Computed values

C12H12CuN2O6S [C2/c, no. 15]; r2SCAN+rVV10; absolute value of eQV_zz/h at the copper nucleus: 63.2 MHz; highest zero-field quadrupole resonance frequency of the Cu nuclei: 31.6 MHz; principal component of the electric field gradient at the sulfur site: -2.04 ×10²¹ V/m²; asymmetry parameter of the electric field gradient at S: 0.83; absolute value of eQV_zz/h at the sulfur nucleus: 3.42 MHz; highest zero-field quadrupole resonance frequency of the S nuclei: 1.90 MHz
V6Ga2N [I4/mmm, no. 139]; r2SCAN; absolute value of eQV_zz/h at the nitrogen nucleus: 0.943 MHz; highest zero-field quadrupole resonance frequency of the N nuclei: 0.708 MHz
LaNiZn11 [C2/m, no. 12]; r2SCAN; absolute value of eQV_zz/h at the nickel nucleus: 5.19 MHz; highest zero-field quadrupole resonance frequency of the Ni nuclei: 2.94 MHz
Na5IO4Cl2 [Amm2, no. 38]; r2SCAN; absolute value of eQV_zz/h at the chlorine nucleus: 4.78 MHz; highest zero-field quadrupole resonance frequency of the Cl nuclei: 2.55 MHz
Fe2CoCuN [P4/mmm]; r2SCAN; absolute value of eQV_zz/h at the nitrogen nucleus: 0.159 MHz; highest zero-field quadrupole resonance frequency of the N nuclei: 0.119 MHz
Ta2PdPt9 [P4/mmm, no. 123]; r2SCAN; absolute value of eQV_zz/h at the palladium nucleus: 43.5 MHz; highest zero-field quadrupole resonance frequency of the Pd nuclei: 13.0 MHz
Nb2Ni2Ru [P4/mbm, no. 127]; r2SCAN; absolute value of eQV_zz/h at the nickel nucleus: 30.1 MHz; highest zero-field quadrupole resonance frequency of the Ni nuclei: 15.9 MHz; principal component of the electric field gradient at the ruthenium site: 4.96 ×10²¹ V/m²; asymmetry parameter of the electric field gradient at Ru: 0.00; absolute value of eQV_zz/h at the ruthenium nucleus: 55.2 MHz; highest zero-field quadrupole resonance frequency of the Ru nuclei: 16.6 MHz
BaSr2In4 [Immm, no. 71]; r2SCAN; absolute value of eQV_zz/h at the strontium nucleus: 14.9 MHz; highest zero-field quadrupole resonance frequency of the Sr nuclei: 2.42 MHz